First-principles data

[PET-OMat-S (machine-learned potential)] Al3InP2As2 [Pm]: bulk modulus = 69 GPa
[PET-OMat-S+D3(BJ) (machine-learned potential)] AsPS3 [P21/c, No. 14]: bulk modulus = 20 GPa
[PET-MAD-S 1.6 (machine-learned potential)] Al5SbP2As2 [P1]: bulk modulus = 67 GPa
[PET-OMAD-S (machine-learned potential)] In4AlAs2P2Sb [C2, No. 5]: bulk modulus = 57 GPa
[PET-MAD-S 1.6 (machine-learned potential)] CdSnP2 chalcopyrite: bulk modulus = 61 GPa
[PBEsol] HfGeO4 [P2/c, No. 13]: bulk modulus = 183 GPa [experiment: HfGeO4 (I41/a): bulk modulus = 242 GPa]
[PBEsol] Li [Fm-3m]: bulk modulus = 14 GPa [experiment: Li (Im-3m): bulk modulus = 12 GPa (298 K)]
[PET-OMat-S (machine-learned potential)] Hf2ZrVTiN5 [Imm2, No. 44]: bulk modulus = 242 GPa